When CaV2O6 (space group C2/m) is calculated with revPBE (remark: it relaxed far from the starting structure; of the electrons alone, at long wavelengths), the refractive index (RI) is 1.92 and the birefringence is 0.324. When B1 BaSe (cell and ions relaxed in r2SCAN+rVV10) is calculated with r2SCAN+rVV10 with independent particles and G0W0's gap, at long wavelengths, the refractive index (RI) is 2.10 and the birefringence is 0.000. As measured, it has a refractive index of 2.268 (B1, at 589 nm). We ran r2SCAN with spin-orbit coupling, by independent particles and with the shift to HSE06's gap, at 589 nm on LiIO<sub>3</sub> (space group P6<sub>3</sub>) (using the r²SCAN-relaxed structure) and found that its refractive index (RI) is 1.97 and its birefringence is 0.231. Experimentally, it has a refractive index of 1.883 (hexagonal, at 633 nm) and a size of the birefringence of 0.15 (α, single crystal, approximate, no - ne). When GdFeO3 (gadolinium orthoferrite) (space group Pnma) (on the r2SCAN+rVV10 structure) is calculated with DFT-HSE06 (remark: on the structure from r²SCAN+rVV10, of the electrons alone, at long wavelengths), the refractive index (RI) is 2.26 and the birefringence is 0.0398. When rock salt EuTe is calculated with HSE06+D3 (remark: of the electrons alone, at long wavelengths), the refractive index (RI) is 2.67 and the birefringence is 0.000. In the lab, it shows a refractive index of 2.7 (at 589 nm). We ran DFT-PBEsol on MgNb2O6 (space group Pbcn) (remark: of the electrons alone, at long wavelengths) and found that its refractive index (RI) is 2.22 and its birefringence is 0.221. We ran B3LYP on gamma-CuI (remark: of the electrons alone, at long wavelengths) and found that its refractive index (RI) is 2.19 and its birefringence is 0.000. When it is measured, the refractive index is 2.437 (at 488 nm). We ran DFT-PBEsol on galena (PbS) (space group Fm-3m) (on the r2SCAN+rVV10 structure) (remark: on the structure from r²SCAN+rVV10, of the electrons alone, at long wavelengths) and found that its refractive index (RI) is 4.32 and its birefringence is 0.000. In the lab, it shows a refractive index of 3.91 (average index, visible light). We ran DFT-HSE06 on ZnTe (space group F-43m) (on the r2SCAN+rVV10 structure) (remark: on the structure from r²SCAN+rVV10, of the electrons alone, at long wavelengths) and found that its refractive index (RI) is 2.71 and its birefringence is 0.000. As measured, it has a refractive index of 2.71 (zincblende, single crystal, at 5100 nm, wedge exit angles). When barite (BaSO<sub>4</sub>) is calculated with HSEsol (remark: of the electrons alone, at long wavelengths), the refractive index (RI) is 1.65 and the birefringence is 0.0139. In experiments on it, the refractive index is 1.636 (barite, at 589 nm, single value) and the size of the birefringence is 0.012 (barytes, at 589 nm, gamma minus alpha). We ran PBE+D3 on La2Ti2O7 (space group P21) (remark: of the electrons alone, at long wavelengths) and found that its refractive index (RI) is 2.37 and its birefringence is 0.129. When Bi<sub>2</sub>O<sub>2</sub>Se (space group I4/mmm) is calculated with DFT-r2SCAN (remark: of the electrons alone, at long wavelengths), the refractive index (RI) is 3.30 and the birefringence is 0.403.